DFT results

Task: estimate the PBEsol result for C1 N1 Nb1 Zr1 (I4₁md, No. 109).
Answer: formation energy -1.20 eV/atom

Task: estimate the PET-OMAD-S (machine-learned potential) result for wurtzite CuI (P63mc).
Answer: bulk modulus 49 GPa
In the lab, CuI (F-43m) shows a bulk modulus of 35.5 GPa.

Task: estimate the PBEsol result for Rb6 Se1 Te2 (Immm, No. 71).
Answer: mean distance from Te to its 8 nearest neighbours 3.629 Å

Q: What does PBEsol give for ZnO (F-43m) (+2% biaxial strain in the (001) plane)?
A: The hole mass (harmonic mean over directions) is 0.306 m_e, the shear modulus (Hill average) is 39.26 GPa, the Young's modulus (Hill average) is 107.8 GPa, the energy relative to the unstrained cell is 2.386 meV/atom and the mean in-plane stress, positive in tension is 1.832 GPa.
In experiments on unstrained ZnO (P63mc), the Young's modulus is 123.6 GPa (single crystal, 298 K). In experiments on unstrained ZnO (wurtzite, P63mc), the hole mass is 0.59 m_e (single value) and the shear modulus is 46 GPa (Voigt average from measured single-crystal stiffnesses).